Simulation summary

| Crystal | Symmetry | System | Theory | Result |
|---|---|---|---|---|
| CaY2Pd | P4/mmm, tetragonal | (110) slab, 7.5 Å thick film | DFT (PBEsol) | near-Fermi-level density of states (DOS, window half-width ≈ 0.2 eV) 1.039 states/eV per atom |
| NbMo4SSe9 | Cm, monoclinic | atomically thin sheet, number of layers: 2 | r2SCAN+D3(BJ) | near-Fermi-level density of states (DOS, window half-width ≈ 0.2 eV) 0.353 states/eV per atom |
| MgPtAs | F-43m, cubic | (110) slab, 8.6 Å thick film | DFT (PBEsol) | near-Fermi-level density of states (DOS, window half-width ≈ 0.2 eV) 0.398 states/eV per atom |
| NiBi2O6 | P4_2/mnm, tetragonal | (001) slab, 19.5 Å thick film | DFT (r2SCAN) | near-Fermi-level density of states (DOS, window half-width ≈ 0.2 eV) 0.172 states/eV per atom; electron spin polarization in an energy window around EF -72.74 % |